Within HISS, cubic Ag3SeO4F (P-43m) is found to have a bulk modulus of 62 GPa.

Within DFT-r2SCAN, tetragonal diindium pentatelluride (In2Te5) (I4/m) is found to have a bulk modulus of 17 GPa.

monoclinic Na2BiInTe4 (P2/m) was studied in DFT-PBEsol, where its bulk modulus equals 31 GPa.

Within SevenNet-l3i5 (machine-learned potential), tetragonal Hf4Zr (I4/m) is found to have a bulk modulus of 104 GPa.

Within PET-OMat-S (machine-learned potential), NbRhCo2Ni2 (Imm2) is found to have a bulk modulus of 206 GPa.

monoclinic KBaBO3 (C2/m) was studied in DFT-PBEsol, where its bulk modulus equals 66 GPa.

Within MACE-MPA-0 (machine-learned potential), orthorhombic B5N2P2As (Imm2) (remark: doubtful: it relaxed to a cell whose proportions differ from the given one's by over 8%) is found to have a bulk modulus of 217 GPa.

hexagonal MoNi2 (P6/mmm) was studied in EAM (force field), where its bulk modulus equals 130 GPa.

Within DFT-PBEsol, orthorhombic Ga3AlSb2As2 (Amm2) is found to have a bulk modulus of 59 GPa.

Within SevenNet-l3i5 (machine-learned potential), orthorhombic Sr3Al2SnGe (Imm2) is found to have a bulk modulus of 34 GPa.

Within DFT-PBEsol, rhombohedral ScIn2AlN4 (R-3m) is found to have a bulk modulus of 204 GPa.

tetragonal CdAg2SnTe4 (I-42m) was studied in MACE-MPA-0 (machine-learned potential), where its bulk modulus equals 33 GPa.

GaAlNSb (Pmc21) was studied in DFT-PBEsol, where its bulk modulus equals 88 GPa.

Within DFT-PBEsol, rhombohedral K2AuF (R-3m) is found to have a bulk modulus of 20 GPa.

trigonal SrMgS2O8 (P-3m1) was studied in DFT-PBEsol, where its bulk modulus equals 71 GPa.

tetragonal TaVCr4Ga2 (I4/mmm) was studied in MACE-MPA-0 (machine-learned potential), where its bulk modulus equals 175 GPa.

Within DFT-PBEsol, monoclinic In2SeS (P2/m) (remark: doubtful: it relaxed to a cell whose proportions differ from the given one's by over 8%) is found to have a bulk modulus of 33 GPa.

tetragonal BaAu2ZnGa (I-4m2) was studied in DFT-PBEsol, where its bulk modulus equals 70 GPa.

Within EAM (force field), hexagonal Ta2NiAl3 (P6_3/mmc) (remark: doubtful: it relaxed to a cell whose proportions differ from the given one's by over 8%) is found to have a bulk modulus of 124 GPa.

Within DFT-PBEsol, rhombohedral PbGe2Si7 (R3m) is found to have a bulk modulus of 76 GPa.

Within DFT-PBEsol, tetragonal Ag2CuSnS4 (I-4) is found to have a bulk modulus of 72 GPa.

cubic TaV3Pt4Al4 (P-43m) was studied in BEEF-vdW, where its bulk modulus equals 155 GPa.

rhombohedral Li2CdZnSb2 (R3m) was studied in PET-MAD-S 1.6 (machine-learned potential), where its bulk modulus equals 42 GPa.

Within PET-OMAD-S (machine-learned potential), cubic In4BiSb3 (P-43m) is found to have a bulk modulus of 39 GPa.